Task: estimate the PBEsol result for the (001) TiMnF$_{6}$ surface in #225 (4.0 Å film).
Answer: magnetic moment 0.62 μB per atom

Task: estimate the r2SCAN result for the (100) MnTl$_{2}$SiSe$_{4}$ surface in #121 (4.0 Å film) (remark: not the ground state).
Answer: magnetic moment 0.62 μB per atom

Task: estimate the HSE06 result for the (110) surface of BaVS3 in Cmc21 (23.0 Å film).
Answer: magnetic moment 0.20 μB per atom

Task: estimate the HSE06 result for the (110) CuNiCo surface in #99 (5.2 Å film).
Answer: magnetic moment 0.91 μB per atom

Task: estimate the r2SCAN result for the (0001) Ni$_{9}$PtMn$_{2}$ surface in #164 (6.1 Å film).
Answer: magnetic moment 1.27 μB per atom

Task: estimate the LDA result for the (010) surface of RuIrCo4 in Amm2 (6.5 Å film).
Answer: magnetic moment 1.17 μB per atom

Q: What does LDA give for the (11-20) CrKO$_{2}$ surface in #194 (7.6 Å film) (remark: not the ground state)?
A: The magnetic moment is 0.75 μB per atom.

Task: estimate the r2SCAN result for the (110) SnVS$_{4}$ surface in #74 (9.8 Å film) (remark: doubtful).
Answer: magnetic moment 0.13 μB per atom